compound & symmetry & method & crystallographic density Dx [g/cm3] & energy relative to competing phases [meV atom⁻¹] & D(EF) [per eV per atom] \\
\hline
Ho₄Ge₅Si₂ & #10 & DFT (r2SCAN) & 7.98 & 28 & 0.27 \\